crystal & symmetry & system & functional & remark & result \\
\hline
low-density a-InGaZnO$_{4}$ (ρ = 4.75 g/cm³) & - & O atom (neighbours Ga at 1.83 Å (which has 4 O), Zn at 1.90 Å (3 O), In at 2.10 Å (5 O); 2.88 Å from the defect) at an O vacancy (charge +2; the missing O was bonded to 2 Ga and 1 Zn; nearest metals Ga at 2.5 Å, Ga at 2.9 Å, Zn at 3.0 Å, Ga at 3.6 Å and In at 3.8 Å) & HSE06 on r2SCAN geometries & such values missed their lab check; a learned potential made the glass & oxygen-17 quadrupolar coupling C_Q 6.30 MHz; EFG asymmetry parameter η 0.53 \\
monoanion [Cu(C$_{3}$H$_{2}$O$_{4}$)(OH)(H$_{2}$O)$_{2}$]⁻ in water solution & - & square pyramidal, doublet, ligand bound by 2 carboxyl O; ligand, in any protonation state: malonate & B3LYP-D4/C-PCM with no outer waters & - & harmonic frequency of the highest-energy normal mode 3842 1/cm \\
glassy In$_{2}$O$_{3}$ & - & O atom (of a hydroxyl; neighbours In at 2.23 Å (which has 6 O), In at 2.32 Å (6 O), In at 2.33 Å (6 O); H at 0.970 Å; 0.97 Å from the defect) at interstitial H (charge +1; as a hydroxyl; nearest metals In at 2.5 Å, In at 2.6 Å, In at 2.7 Å, In at 2.8 Å and In at 3.0 Å), 1 eV broadening applied, energy calibrant: measured ZnO peak & r2SCAN with a full core hole & not checked against measurements; a learned potential made the glass & oxygen K-edge photoabsorption cross section at peak 1 of 3 1.46 Mb; O K-edge absorption cross section at the 2nd of 3 peaks 0.97 Mb; σ$_{peak}$ (O K-edge XAS, peak 3 of 3) 0.35 Mb \\
Zr-substituted perovskite SrTiO$_{3}$ (6 Zr on Ti sites per 8 formula units) & - & single SQS cell clamped at its stress-free shape and volume, P21 space group, pseudocubic setting with a ≤ b ≤ c, one domain, T = 0 K & r2SCAN+rVV10 with PBEsol's Born charges and ε∞ & not checked against measurements; the cell is polar, so this may be a frozen ferroelectric's response; omits the quantum motion that keeps real SrTiO3 non-polar & large-signal permittivity along a over ±1 MV/cm 52.7; P$_{ind}$ along a at 1 MV/cm 4.58 μC cm⁻²; energy-storage density W at E = 1 MV/cm (E ∥ a) 2.26 J/cm³ \\
clean β-Ga$_{2}$O$_{3}$(010) slab & - & C atom (in C2H5S; bonded to 2 H, C and S) of reacted EtSH (split into C2H5S (on Ga) and H (on O)), adsorption density 0.73 nm⁻² & r2SCAN ΔSCF on r2SCAN+rVV10 geometries & not checked against measurements; the surface is metastable, as it has a lower form; other products may be lower & core-level C 1s binding-energy shift (relative to C bonded to 2 H, C and S in gaseous EtSH) -0.57 eV; initial-state part of the C 1s shift (relative to C bonded to 2 H, C and S in gaseous EtSH) 0.83 eV; final-state (screening) part of the C 1s shift (relative to C bonded to 2 H, C and S in gaseous EtSH) -1.40 eV \\
α-cristobalite SiO2(101) with 4.9 single silanols per nm² & - & band of the bend of CH bonded to two C and Ru (mixed with the C-C stretch of CH bonded to two C and Ru; the 3rd highest in wavenumber of 5 such; 2 modes per cell) at the reacting site after the step O-H* + RuCp2 → O-Ru(C5H5)* + CpH, 1.6 nm² cell & PBEsol & such values missed their lab check in r2SCAN+rVV10; the product may have lower forms & intensity-weighted band center in the harmonic approximation 1024 1/cm \\
native-oxide model for ruthenium consisting of a disordered RuO$_{2}$ layer on Ru(0001) with 3.8 OH per square nanometre & - & reaction Ru(EtCp)2 → C14H17Ru* + H* (by C-H scission; Ru(EtCp)2 = bis(ethylcyclopentadienyl)ruthenium) at a full inhibitor layer of (dimethylamino)trimethylsilane (bound by SiMe3(NMe2) + H* → SiC3H9* + C2H7N; 2.5 per nm²), supercell area 1.57 nm², p$_{gas}$ = 10 Pa & transition-state theory on optB88-vdW//r2SCAN+rVV10 & not checked against measurements; a product has no bond to the surface, and might desorb; from a constrained structure, not a true saddle; its electronic state is in doubt; one patch of a glass that a learned potential made; with estimated vibrations & lg(k$_{rev}$/s⁻¹), T = 250 °C 8.4 \\
amorphous Al$_{2}$O$_{3}$ sandwiched between TiN(001) electrodes with 5.2 additional O atoms/nm² & - & added Y atom (bonded to 7 O at 2.20 to 2.71 Å; 3.6 Å into the amorphous Al2O3 from the electrode's outer plane) at Y on Al's site (3.6 Å into the amorphous Al2O3 from the electrode's outer plane) in a stack & r²SCAN & one small model of the interface; the stack has a lower, rebuilt form; includes a wider rearrangement of the stack; atoms move off their sites & ground-state Bader charge of Y 2.29 e; number of screening electrons drawn onto the core-hole atom in states within roughly 1 eV of the Fermi energy 0.33 \\
the reaction ZnBr* + H* → Zn* + HBr* on W(110) & - & - & optB88-vdW//rev-vdW-DF2 & this method puts whole depositions too far uphill & ΔE$_{rxn}$ (species adsorbed separately) 1.98 eV \\
OH/H$_{2}$O-terminated AlN(0001) (3:1 ratio, all topmost Al sites occupied) & - & etch step *Al + *OH + HF(g) + NH3(g) → *Al-F + H2O(g) + NH3(g) (HF turning OH into H2O, with NH3 as the proton's relay), simulation box with 1.00 nm² in-plane area & HSE06-D3(BJ)//r2SCAN+rVV10 & not checked against measurements; a better way to the gas may need less; other bonds change too; the polar slab has an unscreened field; the surface is metastable, as it has a lower form & energy to remove the two co-adsorbed product molecules to the gas phase 1.28 eV \\
molybdenum & Im$\bar{3}$m & suspended 1.04 nm diameter [110]-oriented nanowire, temperature 300 K, axial current flow, 24 atoms in the 1D unit cell & RPBE on rescaled r2SCAN geometries & not checked against measurements & ballistic Landauer conductance 7.73 G₀; ballistic conductance per unit area 0.701 ×10¹⁵ S/m²; ratio of ballistic conductance per cross-sectional area to that of the bulk 0.600; conductivity relative to bulk at the same constant relaxation time 0.256; majority-spin ballistic conductance fraction G$_{maj}$/(G$_{maj}$ + G$_{min}$) 50 % \\
clean (0001) surface of ruthenium & - & reaction Hf(MeCp)2Me(OMe) → Hf(MeCp)2(OMe)* + Me* (Hf(MeCp)2Me(OMe) = methoxo(methyl)bis(methylcyclopentadienyl)hafnium) at a full inhibitor layer of butanal (bound by butanal → C4H7O* + ½ H2; 3.8 per nm²), 1.57 nm² of surface per supercell & rev-vdW-DF2//r2SCAN+rVV10 & not checked against measurements & saddle-point energy relative to the isolated reactants 0.97 eV; activation barrier from the adsorbed state 1.68 eV; shift of the transition-state energy by the inhibitor, inhibited less uninhibited surface, each at its best site 2.18 eV \\
Ne + Sn system (two neutral atoms in free space) & - & lowest electronic state found, positive when Sn carries the partial positive charge & scalar-relativistic r2SCAN & - & μ(R = 0.5 Å) -1.19 D; μ(R = 0.6 Å) -0.27 D; μ(R = 0.7 Å) -0.60 D; μ(R = 0.8 Å) -1.11 D; μ(R = 0.9 Å) -3.42 D; μ(R = 1 Å) -4.35 D \\
Al$_{3}$Os$_{2}$ & I4/mmm & vacancy on the Os sublattice & r2SCAN + dilute-defect thermodynamics with r2SCAN vibrations & this method missed its lab check on diffusion in compounds; uses lower magnetic states in which it wasn't relaxed & log10 of the equilibrium defect concentration per lattice site at 400 °C in the stoichiometric crystal -13.8; log₁₀ of the thermal-equilibrium defect concentration per lattice site at 400 °C for an 0.2 at.% Al excess -8.9; log₁₀ of the thermal-equilibrium defect concentration per lattice site at 400 °C for an 0.2 at.% Os excess -18.7 \\
H-transfer step from adsorbed CF$_{3}$CHO to the Ir(111) surface, CF$_{3}$CHO* → CF$_{3}$CO* + H* & - & - & harmonic transition-state theory on r2SCAN+rVV10//rev-vdW-DF2 & the same calculation in rev-vdW-DF2 missed its lab check on barriers; the saddle is mainly another motion than the bond's breaking & log₁₀ of the forward rate constant k$_{f}$ (s⁻¹) at 200 °C 10.7; log₁₀ of the forward rate constant k$_{f}$ (s⁻¹) at 300 °C 11.0; log₁₀ of the forward rate constant k$_{f}$ (s⁻¹) at 400 °C 11.2; log₁₀(k_−1/s⁻¹), reverse step, per site with θ = 1 for each reacting adsorbate, T = 300 °C 4.5; log10 of the reactive sticking coefficient at 300 °C 0.0 \\
the gas-phase dissociative electron attachment e⁻ + GeBr → Ge + Br⁻ & - & - & r2SCAN-D4//ωB97X-D3(BJ) & not checked against measurements; an atom's spin-orbit lowering may be too small & thermochemical threshold E$_{th}$(0 K) 0.33 eV \\
gas-phase proton-transfer reaction MoCl$_{5}$ + HI → MoCl$_{4}$I + HCl & - & - & ωB97M-V//ωB97X-D3(BJ) & this method missed its lab check on transition metals' reaction enthalpies & ΔH$_{rxn}$ at 298 K -7.5 kJ/mol; reaction Gibbs energy Δ$_{r}$G at 100 °C and 1 bar -6.7 kJ/mol; reaction Gibbs energy Δ$_{r}$G at 200 °C and 1 bar -6.3 kJ/mol; reaction Gibbs energy Δ$_{r}$G at 300 °C and 1 bar -5.8 kJ/mol; reaction Gibbs energy Δ$_{r}$G at 400 °C and 1 bar -5.2 kJ/mol \\
elemental silicon & - & substitutional C atom adjacent to a substitutional Au atom, charge 0, spin 1/2, about Cs symmetry, nucleus: Si with 4 Si at 2.35 to 2.37 Å, 3.88 Å from the atom with the most spin, mean of 2 alike & DD-PBE0 on HSE06 geometries & the isotropic part lacks core polarization & isotropic ²⁹Si hyperfine parameter A$_{iso}$ -23.1 MHz; axial component b of the ²⁹Si hyperfine tensor (A∥ = a + 2b) -4.67 MHz \\
gallium monoarsenide & - & Li interstitial defect, q = +1, defect density 1×10²⁰ cm⁻³, RTA at 300 K, without phonon-carrier scattering & HSE06 (partly with r2SCAN force constants) + T-matrix and Boltzmann transport & the same calculation in r2SCAN missed its lab check on dopants that give free carriers; the defect's scattering is probably a little low & frequency below which phonons carry 50% of the heat 1.6 THz; phonon MFP Λ at κ$_{cum}$/κ$_{L}$ = 50% 270 nm \\
β-Si3N4(0001) with 6.0 NH2 and 6.0 NH per nm² & - & reaction N-SiCl3* + NH3 → N-SiCl2(NH2)* + HCl (co-reactant's ligand exchange; following N-H* + SiCl4 → N-SiCl3* + HCl; the grafted Si is bonded to one NH of the surface), 1.50 nm² cell & transition-state theory on ωB97M-V//r2SCAN+rVV10 with a CCSD(T) cluster correction & r2SCAN+rVV10 missed its lab check on barriers; the products lie above the transition state & lg(r/s⁻¹) per free surface site, gas → TS, 1 Torr, 100 °C -3.3; lg(r/s⁻¹) per free surface site, gas → TS, 1 Torr, 200 °C -2.3; lg(r/s⁻¹) per free surface site, gas → TS, 1 Torr, 300 °C -1.7; lg(r/s⁻¹) per free surface site, gas → TS, 1 Torr, 400 °C -1.2; log10[k(100 °C)/s⁻¹], starting from the adsorbed state 5.9; log10[k(200 °C)/s⁻¹], starting from the adsorbed state 7.4 \\
pseudomorphic Rh/Ir(110) & - & - & r2SCAN+rVV10 & - & film strain from lattice mismatch, own FCC (110) reference (+ = tensile, − = compressive) 1.2 % \\
Ge substituting for Al at the 180° domain wall on (10$\bar{1}$0) in wurtzite AlN & - & zigzag inversion domain boundary (IDB*), charge state q = +1, one defect per 185 Å² of wall & r2SCAN on r2SCAN+rVV10 geometries & not checked against measurements; uncorrected for its images' field, which can attract the wall & defect binding energy at the domain wall, where positive values favor binding 0.017 eV; absolute value of the defect energy difference between the two domains 0.000 eV \\
(100) HfF$_{4}$ & - & ligand transfer F* + SOCl2 → Cl* + SOFCl, which hands Cl to a top Hf atom (originally bonded to 6 F), periodic surface cell, 1.52 nm² in area & ωB97M-V//r2SCAN+rVV10 & r2SCAN+rVV10 missed its lab check on barriers; a higher saddle may lie on the way; a lower path may exist & activation energy from the adsorbed state 1.29 eV; ΔE$_{TS}$ (relative to the separated reactants) -0.04 eV; reverse barrier from the adsorbed products 0.37 eV; overall energy barrier, desorption included (largest energy rise from any state to any later state) 1.40 eV \\
individual Pd atom on a free-standing 1H-MoS$_{2}$ membrane with a single-atom Mo vacancy & - & - & rev-vdW-DF2 on r2SCAN+rVV10 geometries & not checked against measurements; leaving the opening costs more & activation energy for penetration of the sheet from its lowest-energy site 0.41 eV \\